Calculated properties

(001) monoclinic Au3CuIn surface (No. 14), 12.5 Å thick film / GGA-PBEsol / specific surface energy: 1.06 J/m²
monteponite (CdO), (001) surface, 16.5 Å thick film / r²SCAN / specific surface energy: 0.76 J/m²; vs observed: CdO (Fm-3m): mean surface energy 0.5 J/m² (rough surface enthalpy from heat of dissolution of powder, heat of solution calorimetry)
(100) tetragonal Ag4Zn5 surface (No. 139), 4.1 Å thick film / r2SCAN+SOC (remark: doubtful: it includes the strain energy of another functional's geometry) / specific surface energy: 1.07 J/m²
SrAu2SnSe4 (I222), (010) surface, 19.7 Å film / r²SCAN / specific surface energy: 0.34 J/m²
(100) tetragonal NbNi2Al5 surface (No. 139), 9.8 Å thick film / r2SCAN+rVV10 (remark: doubtful: it includes the strain energy of another functional's geometry) / specific surface energy: 2.05 J/m²
Ga5P2As2Sb (C2), (100) surface, 13.4 Å film / PBEsol+D3(BJ) (remark: doubtful: it includes the strain energy of another functional's geometry) / specific surface energy: 1.27 J/m²
(100) tetragonal Na2Fe2OSe2 surface (No. 139), 6.0 Å thick film / GGA-PBEsol / specific surface energy: 0.60 J/m²
(010) orthorhombic Hf4CN surface (No. 65), 7.5 Å thick film / LDA (remark: doubtful: it includes the strain energy of another functional's geometry) / specific surface energy: 2.63 J/m²
(110) tetragonal Sc4AgCu surface (No. 123), 4.6 Å thick film / PET-OMat-S (machine-learned potential) / specific surface energy: 0.95 J/m²
(010) orthorhombic ScInN2 surface (No. 26), 18.3 Å thick film / PET-OMAD-S (machine-learned potential) / specific surface energy: 1.37 J/m²
Y2GaTe (Cmcm), (001) surface, 6.2 Å film / r2SCAN+SOC (remark: doubtful: it includes the strain energy of another functional's geometry) / specific surface energy: 1.11 J/m²
(110) tetragonal MgCN2 surface (No. 122), 15.8 Å thick film / rev-vdW-DF2 (remark: doubtful: it includes the strain energy of another functional's geometry) / specific surface energy: 0.42 J/m²
(100) tetragonal La4SnSe3 surface (No. 139), 15.4 Å thick film / vdW-DF-C09 (remark: doubtful: it includes the strain energy of another functional's geometry) / specific surface energy: 0.80 J/m²
YMnPdSi2 (I-4m2), (100) surface, 6.0 Å film / optB88-vdW (remark: doubtful: it includes the strain energy of another functional's geometry) / specific surface energy: 1.91 J/m²
(110) tetragonal Mo3Cr4 surface (No. 139), 4.2 Å thick film / r²SCAN / specific surface energy: 2.97 J/m²
(100) monoclinic InAl4As3Sb2 surface (No. 5), 9.4 Å thick film / PET-OMat-S (machine-learned potential) / specific surface energy: 0.96 J/m²
(110) orthorhombic Fr2Se3 surface (No. 36), 19.5 Å thick film / HSE / specific surface energy: 0.10 J/m²
(10-10) hexagonal Zr6GaBi2 surface (No. 189), 6.6 Å thick film / GGA-PBEsol / specific surface energy: 1.51 J/m²
(100) orthorhombic Rb2PtTe2 surface (No. 71), 8.0 Å thick film / BEEF-vdW (remark: doubtful: it includes the strain energy of another functional's geometry) / specific surface energy: 0.61 J/m²
(11-20) rhombohedral RhPt3 surface (No. 166), 8.2 Å thick film / MACE-MPA-0 (machine-learned potential) / specific surface energy: 2.14 J/m²
(11-20) rhombohedral BeCd2ZnS4 surface (No. 160), 7.7 Å thick film / r²SCAN / specific surface energy: 0.31 J/m²
(010) orthorhombic TiCoAl surface (No. 63), 10.4 Å thick film / MACE-MPA-0 (machine-learned potential) / specific surface energy: 1.70 J/m²
KRuO4 (I41/a), (100) surface, 8.5 Å film / GGA-PBEsol / specific surface energy: 0.23 J/m²
(10-10) hexagonal MgYAl surface (No. 189), 12.6 Å thick film / LDA (remark: doubtful: it includes the strain energy of another functional's geometry) / specific surface energy: 1.50 J/m²
Ti5Sb (Cmmm), (010) surface, 19.5 Å film / GGA-PBEsol / specific surface energy: 2.25 J/m²
(001) monoclinic ZrTa5Ru6 surface (No. 10), 13.6 Å thick film / r²SCAN / specific surface energy: 2.32 J/m²
Ta2RuN3 (P-62m), (10-10) surface, 8.9 Å film / HSE12 (remark: doubtful: it includes the strain energy of another functional's geometry) / specific surface energy: 3.38 J/m²
MgHg4SeTe4 (Imm2), (010) surface, 4.6 Å film / r²SCAN / specific surface energy: 0.18 J/m²
(010) monoclinic La3In2Ga2 surface (No. 12), 10.4 Å thick film / HSE12 (remark: doubtful: it includes the strain energy of another functional's geometry) / specific surface energy: 0.98 J/m²
Ni3AuBi8 (R-3), (0001) surface, 3.7 Å film / MACE-MPA-0 (machine-learned potential) / specific surface energy: 0.40 J/m²
(100) tetragonal BaAl2S4 surface (No. 125), 11.5 Å thick film / SevenNet-l3i5+D3(BJ) (machine-learned potential) / specific surface energy: 0.34 J/m²
Co2NiCu2 (R-3m), (10-11) surface, 6.4 Å film / vdW-DF2 (remark: doubtful: it includes the strain energy of another functional's geometry) / specific surface energy: 1.77 J/m²